First-principles data

Crystal & Space group & Case & Method & Remark & Result \\
\hline
RhAuO$_2$ & P6$_3$/mmc, hexagonal & 300 K & r2SCAN & - & lattice contribution to the thermal conductivity parallel to a 79 W m⁻¹ K⁻¹; κ$_{lat}$ (b axis) 79 W m⁻¹ K⁻¹; κ$_L$,c 64 W m⁻¹ K⁻¹ \\
CrRb$_3$Cl$_6$ & R$\bar{3}$c, rhombohedral & 300 K & r2SCAN+U+rVV10 & - & lattice contribution to the thermal conductivity parallel to a 0.83 W m⁻¹ K⁻¹; κ$_{lat}$ (b axis) 0.83 W m⁻¹ K⁻¹; κ$_L$,c 0.54 W m⁻¹ K⁻¹ \\
fingerite (V$_6$Cu$_{11}$O$_{26}$) & - & 600 K & r2SCAN & - & lattice contribution to the thermal conductivity parallel to a 1.3 W m⁻¹ K⁻¹; κ$_{lat}$ (b axis) 1.1 W m⁻¹ K⁻¹; κ$_L$,c 1.8 W m⁻¹ K⁻¹ \\
MnSb2O6 & P-31m & at 300 K & r2SCAN+U & - & lattice component of thermal conductivity (κ$_l$) 10 W m⁻¹ K⁻¹; phonon thermal conductivity of the isotopically pure crystal 10 W m⁻¹ K⁻¹; lattice thermal conductivity of a polycrystal with 100 nm grains 6.6 W m⁻¹ K⁻¹; phonon thermal diffusivity D$_{ph}$ 4.2 mm²/s; volumetric heat capacity at constant volume 2.50 MJ/(m³ K); anharmonic linewidth/frequency (heat-capacity-weighted, %) 1.2 \\
SnMnTe$_2$ & R$\bar{3}$m, rhombohedral & 300 K & r2SCAN+rVV10 & metallic, and in good metals electrons carry most of the heat; the lattice part leaves out scattering by electrons, so may be too high & lattice component of thermal conductivity (κ$_l$) 1.7 W m⁻¹ K⁻¹; phonon thermal conductivity of the isotopically pure crystal 1.7 W m⁻¹ K⁻¹; lattice thermal conductivity of a polycrystal with 100 nm grains 1.5 W m⁻¹ K⁻¹; phonon thermal diffusivity D$_{ph}$ 1.2 mm²/s; volumetric heat capacity at constant volume 1.45 MJ/(m³ K); anharmonic linewidth/frequency (heat-capacity-weighted, %) 4.1 \\
ZnCaSi$_2$N$_4$ & I$\bar{4}$, tetragonal & 300 K & r2SCAN & - & lattice component of thermal conductivity (κ$_l$) 8.5 W m⁻¹ K⁻¹; phonon thermal conductivity of the isotopically pure crystal 8.6 W m⁻¹ K⁻¹; lattice thermal conductivity of a polycrystal with 100 nm grains 5.2 W m⁻¹ K⁻¹; phonon thermal diffusivity D$_{ph}$ 3.5 mm²/s; volumetric heat capacity at constant volume 2.41 MJ/(m³ K); anharmonic linewidth/frequency (heat-capacity-weighted, %) 1.8 \\
Ba3Sn2 & P43212 & at 600 K & r2SCAN & - & lattice component of thermal conductivity (κ$_l$) 0.43 W m⁻¹ K⁻¹; phonon thermal conductivity of the isotopically pure crystal 0.43 W m⁻¹ K⁻¹; lattice thermal conductivity of a polycrystal with 100 nm grains 0.39 W m⁻¹ K⁻¹; phonon thermal diffusivity D$_{ph}$ 0.42 mm²/s; volumetric heat capacity at constant volume 1.03 MJ/(m³ K); anharmonic linewidth/frequency (heat-capacity-weighted, %) 4.8 \\
ordered BaTe$_{0.25}$Se$_{0.75}$ & Pmmm, orthorhombic & 600 K & r2SCAN+rVV10 & - & lattice component of thermal conductivity (κ$_l$) 2.2 W m⁻¹ K⁻¹; phonon thermal conductivity of the isotopically pure crystal 2.2 W m⁻¹ K⁻¹; lattice thermal conductivity of a polycrystal with 100 nm grains 1.7 W m⁻¹ K⁻¹; phonon thermal diffusivity D$_{ph}$ 2.0 mm²/s; volumetric heat capacity at constant volume 1.09 MJ/(m³ K); anharmonic linewidth/frequency (heat-capacity-weighted, %) 3.5 \\
Al$_2$Fe$_3$Si$_3$ & P$\bar{1}$, triclinic & 600 K & r2SCAN & - & lattice component of thermal conductivity (κ$_l$) 5.6 W m⁻¹ K⁻¹; phonon thermal conductivity of the isotopically pure crystal 5.6 W m⁻¹ K⁻¹; lattice thermal conductivity of a polycrystal with 100 nm grains 4.4 W m⁻¹ K⁻¹; phonon thermal diffusivity D$_{ph}$ 1.7 mm²/s; volumetric heat capacity at constant volume 3.29 MJ/(m³ K); anharmonic linewidth/frequency (heat-capacity-weighted, %) 1.7 \\
La$_2$OSe$_2$ & Pnma, orthorhombic & 300 K & r2SCAN+rVV10 & - & lattice contribution to the thermal conductivity parallel to a 0.98 W m⁻¹ K⁻¹; κ$_{lat}$ (b axis) 3.7 W m⁻¹ K⁻¹; κ$_L$,c 2.3 W m⁻¹ K⁻¹ \\
MnMgY$_2$O$_6$ & P2$_1$/c, monoclinic & 600 K & r2SCAN+U & - & lattice component of thermal conductivity (κ$_l$) 3.6 W m⁻¹ K⁻¹; phonon thermal conductivity of the isotopically pure crystal 3.6 W m⁻¹ K⁻¹; lattice thermal conductivity of a polycrystal with 100 nm grains 2.9 W m⁻¹ K⁻¹; phonon thermal diffusivity D$_{ph}$ 1.0 mm²/s; volumetric heat capacity at constant volume 3.52 MJ/(m³ K); anharmonic linewidth/frequency (heat-capacity-weighted, %) 3.5 \\
CuBiSrOSe$_2$ & P2$_1$/m, monoclinic & 300 K & r2SCAN & - & lattice component of thermal conductivity (κ$_l$) 1.0 W m⁻¹ K⁻¹; phonon thermal conductivity of the isotopically pure crystal 1.0 W m⁻¹ K⁻¹; lattice thermal conductivity of a polycrystal with 100 nm grains 0.84 W m⁻¹ K⁻¹; phonon thermal diffusivity D$_{ph}$ 0.57 mm²/s; volumetric heat capacity at constant volume 1.77 MJ/(m³ K); anharmonic linewidth/frequency (heat-capacity-weighted, %) 7.1 \\